First-principles data

When pyrophanite (MnTiO3) is calculated with r2SCAN+U (remark: without scattering by spins), the r2SCAN+U phonon thermal conductivity in the a direction at room temperature from Boltzmann transport theory is 8.76 W/(m·K), the κ_lat,b (300 K, BTE, r²SCAN+U) is 8.76 W/(m·K), the c-axis lattice thermal conductivity at room temperature from the Boltzmann transport equation with r2SCAN+U is 7.48 W/(m·K), the maximum directional κL at room temperature from the r2SCAN+U phonon Boltzmann transport equation is 8.76 W/(m·K) and the average lattice thermal conductivity of the isotopically pure crystal at room temperature (BTE, r2SCAN+U) is 8.35 W/(m·K).